Simulation summary

Sn₃As₂SeS₅ (space group #1), +1% biaxial strain in the (010) plane, other dimensions held | PET-OMAD-S (machine-learned potential) | strain energy per atom 1.294 meV per atom | avg. in-plane stress (+ = tension) 0.811 GPa
BeHF (space group #24), -3% biaxial strain in the (100) plane | rVV10 | strain energy per atom 5.072 meV per atom | avg. in-plane stress (+ = tension) -2.244 GPa
HfTi₂SiC₄ (space group #156), +1.6% biaxial strain in the (0001) plane, other dimensions held | LDA | strain energy per atom 7.540 meV per atom | avg. in-plane stress (+ = tension) 6.426 GPa
Cd₂HfO₄ (space group #12), +2.25% biaxial strain in the (001) plane, other dimensions held | r²SCAN+rVV10 | strain energy per atom 9.758 meV per atom | avg. in-plane stress (+ = tension) 4.985 GPa